Simulation summary

With PBEsol, we obtain for a 3-atom Ag cluster on TiN(111), with a full layer of O in the places of the next N (lowest form found, unreacted with the surface) (remark: the same calculation in r2SCAN+rVV10 missed its lab check; an idealized termination) a cluster binding energy per atom vs. separated adatoms on the surface (positive = bound) of 0.68 eV, an energy required to detach a single atom from the cluster onto the bare surface as an isolated adatom of 1.76 eV, a formation energy per atom relative to the bulk metal of 1.31 eV and a cohesive energy per atom of the adsorbed cluster, including its bonding to the surface, vs. free atoms (positive = bound) of 1.78 eV.